| compound | case | theory | result |
|---|---|---|---|
| third transition structure along the aqueous pathway for H3PO4-facilitated Si–N scission by water in silicon nitride modeled as a Si(OH)3-N(SiH3)2 cluster | 3 further explicit waters, etchant at 1 mol/L, associative path; at this point: Si-N breaks | ωB97M-V/SMD//B3LYP-D4 | Si-N Wiberg bond order (bond to the leaving group) 0.22; intrinsic atomic orbital charge on the central Si 1.88 e; intrinsic atomic orbital charge on the leaving N -1.13 e |
| third intermediate in the aqueous cleavage of the Si-N bond of Si(NH2)2(OH)-NHSiH3 (a cluster model of silicon nitride) by water (helped by NH4⁺) | 3 further explicit waters, etchant at 1 mol/L, associative path; at this point: adduct | ωB97M-V/SMD//B3LYP-D4 | Si-N Wiberg bond order (bond to the leaving group) 0.37; intrinsic atomic orbital charge on the central Si 1.76 e; intrinsic atomic orbital charge on the leaving N -0.93 e |
| first intermediate species in the splitting of the Si–N linkage of Si(NH2)3–N(CH3)SiH3 (a molecular cluster model of SiCN) by H3PO4 attack in water | 3 further explicit waters, etchant at 1 mol/L, associative path; at this point: adduct | ωB97M-V/SMD//B3LYP-D4 | Si-N Wiberg bond order (bond to the leaving group) 0.73; intrinsic atomic orbital charge on the central Si 1.74 e; intrinsic atomic orbital charge on the leaving N -1.02 e; Si-O Wiberg bond order (new bond) 0.67 |
| third transition state for Si–N bond cleavage by aqueous HF2⁻ in the silicon nitride cluster model Si(NH2)(OH)2-NHSiH3 | 3 further explicit waters, etchant at 1 mol/L, associative path; at this point: H transfer | ωB97M-V/SMD//B3LYP-D4 | Si-N Wiberg bond order (bond to the leaving group) 0.44; intrinsic atomic orbital charge on the central Si 1.86 e; intrinsic atomic orbital charge on the leaving N -0.96 e |
| the second intermediate in the aqueous cleavage of the Si-N bond of Si(NH2)3-NHSiF3 (a cluster model of silicon nitride) by H3PO4 | 3 further explicit waters, etchant at 1 mol/L, associative path; at this point: adduct | ωB97M-V/SMD//B3LYP-D4 | Si-N Wiberg bond order (bond to the leaving group) 0.70; intrinsic atomic orbital charge on the central Si 1.73 e; intrinsic atomic orbital charge on the leaving N -1.20 e; Si-O Wiberg bond order (new bond) 0.48 |
| the fourth transition state in the aqueous cleavage of the Si-N bond of Si(NH2)2(OH)-NHSiH3 (a cluster model of silicon nitride) by H2F3⁻ | 3 further explicit waters, etchant at 1 mol/L, associative path; at this point: H transfer | ωB97M-V/SMD//B3LYP-D4 | Si-N Wiberg bond order (bond to the leaving group) 0.51; intrinsic atomic orbital charge on the central Si 1.84 e; intrinsic atomic orbital charge on the leaving N -1.02 e |
| first Si-N cleavage intermediate (silicon nitride cluster model SiF3-NHSiH3, etchant HCl, aqueous) | 3 further explicit waters, etchant at 1 mol/L, its parts already together, associative path; at this point: adduct | ωB97M-V/SMD//B3LYP-D4 | Si-N Wiberg bond order (bond to the leaving group) 0.76; intrinsic atomic orbital charge on the central Si 1.99 e; intrinsic atomic orbital charge on the leaving N -1.18 e; Si-O Wiberg bond order (new bond) 0.38 |
| first intermediate in the aqueous cleavage of the Si-N bond of Si(NH2)3-NH2 (a cluster model of silicon nitride) by water (helped by ethylenediamine) | 3 further explicit waters, etchant at 1 mol/L, associative path; at this point: adduct | ωB97M-V/SMD//B3LYP-D4 | Si-N Wiberg bond order (bond to the leaving group) 0.57; intrinsic atomic orbital charge on the central Si 1.70 e; intrinsic atomic orbital charge on the leaving N -0.98 e; Si-O Wiberg bond order (new bond) 0.49 |